| compound | symmetry | system | theory | remark | result |
|---|---|---|---|---|---|
| Zr3S4Se2 | - | 2D sheet | LDA | - | valence band maximum below the vacuum level 6.10 eV |
| ZrPtGe | #216 | Lu substitutional on Zr, 1 in 8 | PET-OMat-S (machine-learned potential) | - | energy of substitution -0.06 eV |
| Hf2Zr2TiAlN6 | C2 | - | PBE | - | electronic density of states near the Fermi level (within about 0.4 eV) 0.269 states/eV per atom |
| Na2Si2Se5 | #63 | neutral H interstitial defect, 36-atom cell | PW91 | - | calculated maximum gap around the Fermi energy 2.312 eV; calculated E_LUMO − E_HOMO 0.000 eV |
| rhombohedral aluminum carbide | - | Hg substitutional on Al (site 1 of 2), 1 in 16 | PBE | doubtful: it includes the strain energy of another functional's geometry | energy of substitution 5.52 eV |
| IrCo2Ag | #47 | (110) face, 8.5 Å film | PBEsol | - | workfunction 5.10 eV |
| ScBr2Cl | Pm | - | r2SCAN+D3(BJ) | - | calculated band gap 2.78 eV |
| half-Heusler YNiBi | - | - | HSE06 | - | calculated maximum gap around the Fermi energy 0.327 eV; calculated E_LUMO − E_HOMO 0.327 eV |